Nb$_{2}$MgO$_{5}$ [Cmcm, no. 63] by HSE06 => volume 12 A^3/atom
Al$_{5}$RuCu$_{4}$ [P4/mmm, no. 123] by PBEsol => volume 13 A^3/atom
Ru$_{2}$FeNb$_{3}$Ti$_{6}$ [Cmmm, no. 65] by MACE-MPA-0 (machine-learned potential) => volume 16 A^3/atom
Ge$_{2}$BiSbS$_{6}$ [Cm, no. 8] by PET-MAD-S 1.6 (machine-learned potential) => volume 23 A^3/atom
PbCa$_{2}$I$_{6}$ [P$\bar{3}$1m, no. 162] by PET-OMat-S+D3(BJ) (machine-learned potential) => volume 40 A^3/atom
C$_{2}$N$_{2}$O$_{6}$S$_{2}$ [C2/c, no. 15] by r²SCAN+D3(BJ)-ATM => volume 13 A^3/atom
AuHf$_{3}$N [Pm$\bar{3}$m, no. 221], (110)-plane biaxial strain: +1% by PET-OMat-S (machine-learned potential) => volume 17 A^3/atom
ScY2AlGaN5 [Cm] by r2SCAN => volume 14 A^3/atom